According to DFT (r2SCAN), I$_{\mathrm{i}}$ diffusion in orthorhombic iridium monosilicide in Pnma (at rest I takes a site of Si and pushes that atom out) (remark: not checked against measurements; the lowest interstitial has a host atom off its site, which may take a high barrier to reach; the small cell strains the interstitial, raising its energy; the small cell strains the saddle, raising its energy; a lower path may have been missed; reaching this path from the most stable site may cost more) has an activation energy for migration in the (100) plane neglecting zero-point energy of 3.03 eV and a ZPE-corrected diffusion barrier in the (100) plane of 3.02 eV.

According to DFT (r2SCAN), I$_{\mathrm{i}}$ diffusion in orthorhombic rhodium silicide in Pnma (at rest I takes a site of Si and pushes that atom out) (remark: not checked against measurements; the lowest interstitial has a host atom off its site, which may take a high barrier to reach; the small cell strains the interstitial, raising its energy; the small cell strains the saddle, raising its energy; a lower path may have been missed) has an activation energy for migration in the (100) plane neglecting zero-point energy of 3.02 eV and a ZPE-corrected diffusion barrier in the (100) plane of 3.01 eV.